| formula | symmetry | case | functional | remark | result |
|---|---|---|---|---|---|
| intermetallic Mo<sub>2</sub>RuCu(110) | #99 | 6.7 Å film | LDA | doubtful: it includes the strain energy of another functional's geometry | surface energy σ 2.53 J/m2 |
| fcc Co | - | point defect Ca<sub>Co</sub>, 1 in 27 | r²SCAN | - | density of states N(E) averaged over approximately E<sub>F</sub> ± 0.4 eV 0.730 states/eV per atom; spin polarisation of the electronic states near the Fermi level -65.25 %; highest spin magnetic moment among all atomic sites 1.962 μB |